Simulation summary

According to hybrid DFT (HSE06), an Al atom (bonded to 4 O at 1.73 to 1.80 Å; 3.4 Å from the defect's centre; 2.3 Å into the amorphous Al2O3 from the interface) at an O vacancy (charge +2; 1.2 Å into the amorphous Al2O3 from the interface) in a stack of a-Al2O3/a-InGa3Zn2O8 stack (remark: one small model of the interface; includes a wider rearrangement of the stack; atoms move off their sites) has an intrinsic-atomic-orbital (IAO) charge of Al (ground state) of 1.34 e. At the hybrid DFT (HSE06) level, an Al atom (bonded to 5 O at 1.76 to 2.22 Å; 2.4 Å from the defect's centre; 4.2 Å into the amorphous Al2O3 from the interface) at an O vacancy (charge +2; 3.0 Å into the amorphous Al2O3 from the interface) in a stack of amorphous ZrO2 on amorphous Al2O3 (remark: one small model of the interface; includes a wider rearrangement of the stack) shows an intrinsic-atomic-orbital (IAO) charge of Al (ground state) of 1.34 e. According to hybrid DFT (HSE06), an Al atom (bonded to 4 O at 1.74 to 2.15 Å and 1 S at 2.35 Å; bonded to the added S; 3.3 Å into the amorphous Al2O3 from the interface) at an O vacancy with added S (charge +2; 5.6 Å into the amorphous Al2O3 from the interface) in a stack of a-Al2O3/a-InGaZnO4 stack (remark: one small model of the interface; includes a wider rearrangement of the stack) has an intrinsic-atomic-orbital (IAO) charge of Al (ground state) of 1.17 e.